Calculated properties

When orthorhombic BaPbHf2O6 (Pmm2, no. 25) is calculated with revPBE (remark: doubtful: it includes the strain energy of another functional's geometry), the formation energy is -2.72 eV per atom.
When orthorhombic ScPb2TaO6 (Amm2, no. 38) is calculated with r2SCAN+rVV10, the volume is 13.6 Å³ per atom.